Calculated properties

gas-phase reaction BHF2 → BHF + F / ωB97M(2)//PBE0-D3(BJ) (remark: not checked against measurements) / ΔH_diss(298 K) of the bond 718.3 kJ mol⁻¹
the gas-phase reaction Sn(dmae)2 → Sn(dmae) + dmae, dmae: 2-dimethylaminoethoxo / ωB97M(2)//PBE0-D3(BJ) (remark: not checked against measurements) / ΔH_diss(298 K) of the bond 402.7 kJ mol⁻¹
gas-phase reaction Ag(OtBu) → Ag + OtBu / ωB97M-V//PBE0-D3(BJ) (remark: not checked against measurements) / ΔH_diss(298 K) of the bond 195.4 kJ mol⁻¹ / ΔG_rxn at 298 K and 1 bar 159 kJ mol⁻¹ / ΔG_rxn at 500 K and 1 bar 132 kJ mol⁻¹ / ΔG_rxn at 700 K and 1 bar 106 kJ mol⁻¹
gas-phase reaction SiCl3(hfac) → SiCl3 + hfac, hfac: hexafluoroacetylacetonato / CCSD(T)//PBE0-D3(BJ) (remark: not checked against measurements) / ΔH_diss(298 K) of the bond 417.2 kJ mol⁻¹
gas-phase reaction GaEt2 → GaEt + Et / CCSD(T)//PBE0-D3(BJ) (remark: not checked against measurements) / ΔH_diss(298 K) of the bond 117.3 kJ mol⁻¹
gas-phase reaction ReCp(CO)2(NCMe) → ReCp(CO)(NCMe) + CO, NCMe: acetonitrile / CCSD(T)//PBE0-D3(BJ) (remark: not checked against measurements; a ground state's spin is unsure) / ΔH_diss(298 K) of the bond 267.4 kJ mol⁻¹
gas-phase reaction ScCl2Br → ScCl2 + Br / PBE0-D3(BJ) (remark: not checked against measurements) / ΔH_diss(298 K) of the bond 426.4 kJ mol⁻¹ / entropy of reaction, ΔS_rxn (T = 298 K, P = 1 bar) 126 J/(mol K)
gas-phase reaction ScCl3(AsH3) → ScCl3 + AsH3 / ωB97M(2)//PBE0-D3(BJ) (remark: not checked against measurements) / ΔH_diss(298 K) of the bond 80.9 kJ mol⁻¹